Computed values

[HSE06-D3(BJ)//r2SCAN+rVV10] chlorinated m-HfO2(-111) with 9.2 Cl/nm², reaction Hf* + Cl* + HCOOH(g) → Hf(HCOO)* + HCl(g) at a top Hf atom (originally bonded to 4 O and 3 Cl), 1.31 nm² cell (remark: not checked against measurements; a state may be metastable; includes the strain of a crowded layer; may include a rearrangement of the surface): reaction energy of ligand uptake = -0.49 eV
[r2SCAN+rVV10] surface-fluorinated α-Al2O3(0001), 10.2 F nm⁻², reaction AlH* + F* + SiH4(g) → AlH2* + SiH3F(g) at a top Al atom (originally bonded to 3 F and 3 O), in a rebuilt form of the surface, 1.37 nm² cell (remark: not checked against measurements; a state may be metastable; the starting site has a lower form; the surface has many rebuilt forms, and lower ones may exist): reaction energy of ligand uptake = 1.75 eV